| compound | space group | theory | remark | result |
|---|---|---|---|---|
| NiTi$_2$O$_5$ | Cmcm | r2SCAN+U | without scattering by spins | BTE-calculated LTC along the a axis at 300 K using r2SCAN+U 9.38 W/mK; lattice contribution to the thermal conductivity along b at 300 K (Peierls–Boltzmann equation, r2SCAN with a Hubbard U correction) 8.64 W/mK; r²SCAN+U Boltzmann transport lattice thermal conductivity κ$_{lat}$ along [001] at 300 K 8.69 W/mK; lattice thermal conductivity along the most conductive direction at 300 K (BTE, r2SCAN+U) 9.38 W/mK; average lattice thermal conductivity of the isotopically pure crystal at 300 K (BTE, r2SCAN+U) 8.94 W/mK |
| Ni9O10 | P-1 | r2SCAN+U | without scattering by spins | BTE-calculated LTC along the a axis at 300 K using r2SCAN+U 12.89 W/mK; lattice contribution to the thermal conductivity along b at 300 K (Peierls–Boltzmann equation, r2SCAN with a Hubbard U correction) 13.37 W/mK; r²SCAN+U Boltzmann transport lattice thermal conductivity κ$_{lat}$ along [001] at 300 K 10.61 W/mK; lattice thermal conductivity along the most conductive direction at 300 K (BTE, r2SCAN+U) 13.40 W/mK; average lattice thermal conductivity of the isotopically pure crystal at 300 K (BTE, r2SCAN+U) 12.42 W/mK |
| Ca3Mo2O7 | Cc | r2SCAN+U | without scattering by spins | BTE-calculated LTC along the a axis at 300 K using r2SCAN+U 4.29 W/mK; lattice contribution to the thermal conductivity along b at 300 K (Peierls–Boltzmann equation, r2SCAN with a Hubbard U correction) 5.03 W/mK; r²SCAN+U Boltzmann transport lattice thermal conductivity κ$_{lat}$ along [001] at 300 K 5.58 W/mK; lattice thermal conductivity along the most conductive direction at 300 K (BTE, r2SCAN+U) 5.58 W/mK; average lattice thermal conductivity of the isotopically pure crystal at 300 K (BTE, r2SCAN+U) 5.00 W/mK |
| Pt$_2$TiO$_6$ | P2$_1$2$_1$2 | r2SCAN+U | - | BTE-calculated LTC along the a axis at 300 K using r2SCAN+U 19.38 W/mK; lattice contribution to the thermal conductivity along b at 300 K (Peierls–Boltzmann equation, r2SCAN with a Hubbard U correction) 19.37 W/mK; r²SCAN+U Boltzmann transport lattice thermal conductivity κ$_{lat}$ along [001] at 300 K 17.59 W/mK; lattice thermal conductivity along the most conductive direction at 300 K (BTE, r2SCAN+U) 19.38 W/mK; MFP above which phonons contribute half of κ$_L$ at 300 K from the Boltzmann transport equation with r²SCAN+U 85.1 nm; average lattice thermal conductivity of the isotopically pure crystal at 300 K (BTE, r2SCAN+U) 18.95 W/mK |